First-principles data

When a two-dimensional crystal of rhombohedral As₂SSe₂ (R3̄m) (1L) is calculated with HSEsol, the E_vac − E_CBM is 4.40 eV. We ran HSE on the (100) surface of tetragonal Cs₂IrCl₄Br₂ (I4/mmm) (t_film = 14.8 Å) (remark: doubtful: the cells may be in different spin or electronic states, so their differences needn't come from the stated change) and found that its E_vac − E_CBM is 6.01 eV.